Compound, Space group, System, Theory, Remark, Result
Ni(CH3N(CH3)CH2C(CH3)O) adsorbed on Ni/Si-terminated NiSi(010) (axes b < a < c), -, -, rev-vdW-DF2, -, Ni-N bond length within the adsorbate 2.07 Å; C-N bond length within the adsorbate 1.49 Å
the reaction RhCl(PF3)* → RhCl* + PF3* on Rh(111) precovered with 2.0 CN per nm², -, 1.01 nm² cell, harmonic transition-state theory on RPBE//rev-vdW-DF2, "the barrier may be too high, as the path starts above the reactants' lowest state", "log10 of the forward rate constant in s⁻¹ (200 °C) -0.1; log10 of the forward rate constant in s⁻¹ (300 °C) 2.2; log10 of the forward rate constant in s⁻¹ (400 °C) 3.8; log10 of the backward rate constant in s⁻¹ (300 °C, per site at unit coverages) -2.1"
InH₂(CO) + H⁻ channel of DEA to gaseous InH₃(CO), -, -, ωB97M-V//ωB97X-D3(BJ), not checked against measurements, thermochemical threshold energy at 0 K 2.34 eV
rutile TiO2 with 2 Al for Ti and 1 O vacancy in 8 formula units, -, "lowest arrangement found, (110) film clamped to the lattice of RuO2, space group Cm, the ideal rutile cell's axes a ≤ b, single domain at 0 K and fixed strain", LDA, "the same calculation in r2SCAN+rVV10 missed its lab check; the cell is polar, so this may be a frozen ferroelectric's response; undoped rutile TiO2 comes out much too soft", "permittivity between fields of ±1 MV/cm (normal to the film) 33.3; polarization induced by 1 MV/cm (normal to the film, in the stiffer sense) 2.72 μC/cm²; energy density stored at 1 MV/cm (normal to the film, in the stiffer sense) 1.34 J/cm³"
decomposition of surface-bound PF₂O to surface-bound PF₂ and oxygen adatom on Pt(111), -, -, rev-vdW-DF2, not checked against measurements, reaction energy (each species adsorbed separately) 0.78 eV
surface decomposition of CH₃C(C)N* to CH₂C(C)N* + H* on the Al termination of Al₃Ta(110), -, -, rev-vdW-DF2, this method missed its lab check, activation barrier from the adsorbed reactant 1.44 eV
a-InGaZnO₄ (cooling rate 270 K/ps), -, "O atom (bonded to 2 Ga; 3.87 Å from the defect) at an O vacancy holding one H (charge +1; as H on metal; the missing O was bonded to 1 In, 1 Ga and 1 Zn; nearest metals Ga at 2.0 Å, In at 2.1 Å, Zn at 2.7 Å, In at 3.1 Å and Ga at 3.4 Å)", r2SCAN, "not checked against measurements; a learned potential made the glass; without the cell's charged background, about 0.2 eV higher per unit of positive charge; with the core hole its sign may differ", initial-state O 1s binding-energy shift (relative to its element's mean in the defect-free film) -0.33 eV; initial-state O 1s binding-energy shift (relative to the same atom without the defect) -0.04 eV
HfC, Fm-3m, neutral C vacancy, optB86b-vdW on r²SCAN geometries, not checked against measurements, formation energy (against diamond) 1.42 eV